First-principles data

Compound	Symmetry	System	Theory	Remark	Result
LuYAl2O6	P4/mmm	at 6 GPa	LAK	-	hole effective mass (harmonic mean over directions) 0.761 mₑ
YGe2TaO8	I-4m2	-	PBE	-	hole effective mass (harmonic mean over directions) 2.734 mₑ
In6Se5S	-	sheet, +1% uniaxial strain along a shortest lattice vector	r2SCAN	doubtful	hole effective mass (harmonic mean over directions) 5.596 mₑ
Ga3AlAs3P	Amm2	-	r2SCAN	-	hole effective mass (harmonic mean over directions) 0.185 mₑ
GeHf3O8	C2	[001]–[010] shear strain: +1.12%	WC	doubtful	hole effective mass (harmonic mean over directions) 1.880 mₑ
RbPbI2Br	Pmmm	at 8 gigapascals	SCAN	-	hole effective mass (harmonic mean over directions) 0.179 mₑ
In5AlP5As	P3m1	under uniaxial strain of +0.8% in the [1-100] direction	r2SCAN	-	hole effective mass (harmonic mean over directions) 0.206 mₑ; total energy per atom referenced to zero strain 0.478 meV atom⁻¹; applied uniaxial stress (σ > 0 for tension) 0.759 GPa
Sc5In2GaN8	Cm	under uniaxial strain of +1.5% in the [100] direction	LAK	-	hole effective mass (harmonic mean over directions) 0.773 mₑ
Ba2SrTi3O9	Cmmm	at 12 gigapascals	PBE	doubtful	hole effective mass (harmonic mean over directions) 1.143 mₑ
GeBi3SbTe7	P3m1	-1.5% equibiaxial strain in (0001)	LDA	-	hole effective mass (harmonic mean over directions) 0.079 mₑ
In5AlP6	Pm	+1% equibiaxial strain in (001)	PBE	-	hole effective mass (harmonic mean over directions) 0.150 mₑ; total energy per atom referenced to zero strain 2.098 meV atom⁻¹; half-trace of the in-plane stress tensor (compression negative) 1.319 GPa
Ba2ZrTiO6	P4/mmm	-0.75% equibiaxial strain in (001)	optB88-vdW	-	hole effective mass (harmonic mean over directions) 1.268 mₑ
GeFCl	P4/nmm	-	PW91	-	hole effective mass (harmonic mean over directions) 0.820 mₑ
Na2ZnSiO4	Pc	+2.4% equibiaxial strain in (001)	PBE	doubtful	hole effective mass (harmonic mean over directions) 5.040 mₑ
GaAl2Sb3	P3m1	-	revPBE+D3(BJ)	-	hole effective mass (harmonic mean over directions) 0.134 mₑ
SrCaO2	P-6m2	-	GLLB-SC	-	hole effective mass (harmonic mean over directions) 1.054 mₑ